DFT results

When tetragonal AgGa₄Rh₆Zn [I4/mmm, no. 139] is calculated with PET-OMat-S (machine-learned potential), the aggregate shear-wave velocity VS is 2.649 km/s and the elastic-constant Debye temperature TD is 363.5 K. When Hf2RuN [Immm] is calculated with DFT (PBEsol), the aggregate shear-wave velocity VS is 2.505 km/s and the elastic-constant Debye temperature TD is 336.1 K. When monoclinic Ge₂Mg₂NP₃ [C2, no. 5] is calculated with PET-OMAD-S (machine-learned potential), the aggregate shear-wave velocity VS is 3.256 km/s and the elastic-constant Debye temperature TD is 407.8 K. We ran PET-OMat-S (machine-learned potential) on orthorhombic NiPd₂Sc₉ [Immm, no. 71] and found that its aggregate shear-wave velocity VS is 2.698 km/s and its elastic-constant Debye temperature TD is 325.1 K. We ran SevenNet-0 (machine-learned potential) on triclinic Be₂Cd₃Te₆Zn [P1, no. 1] and found that its aggregate shear-wave velocity VS is 1.504 km/s and its elastic-constant Debye temperature TD is 162.3 K. When rhombohedral Mg₃NbO₈Sb [R3m, no. 160] is calculated with DFT (PBEsol), the aggregate shear-wave velocity VS is 3.511 km/s and the elastic-constant Debye temperature TD is 510.3 K. We ran PET-OMAD-S (machine-learned potential) on monoclinic Cd₃HgSSeTe₂ [Cm, no. 8] and found that its aggregate shear-wave velocity VS is 1.441 km/s and its elastic-constant Debye temperature TD is 155.3 K. We ran DFT (PBEsol) on SrBaMgPAs [Cmc21] and found that its aggregate shear-wave velocity VS is 2.436 km/s and its elastic-constant Debye temperature TD is 262.9 K. We ran SevenNet-l3i5 (machine-learned potential) on monoclinic Br₄Ca₃Cl₄Sr [Cm, no. 8] and found that its aggregate shear-wave velocity VS is 1.762 km/s and its elastic-constant Debye temperature TD is 187.0 K. When trigonal Ag₃AlGa₂S₆ [P31m, no. 157] is calculated with DFT (PBEsol), the aggregate shear-wave velocity VS is 2.388 km/s and the elastic-constant Debye temperature TD is 303.6 K. We ran hybrid DFT (HSE06) on MgHg3Se4 [Pm-3m] and found that its aggregate shear-wave velocity VS is 1.595 km/s and its elastic-constant Debye temperature TD is 188.2 K. We ran PET-OMat-S (machine-learned potential) on orthorhombic Ca₆Ni₃Pd₂Rh [Immm, no. 71] and found that its aggregate shear-wave velocity VS is 1.450 km/s and its elastic-constant Debye temperature TD is 178.2 K.